DFT results

At the HSE level, CeCl2F6 in Immm shows a calculated band gap of 1.96 eV.
According to r²SCAN, Zn4CsSb3 in R-3c has a calculated band gap of 0.00 eV.